Within HSE, interstitial C near the interface of SiO2 on 4H-SiC(11-20) (0.9 Å into the amorphous SiO2 from interface 1, bonded to 1 C + 1 O at charge +2, bonded to 1 O at charge -2) (remark: one site in one model; the defect moves or rebonds away from this site; its depth differs with its charge; this method missed its lab check) is found to have an isotropic hyperfine constant a_iso for C-13 on the atom carrying the most spin, charge state -1 of 610.2 MHz.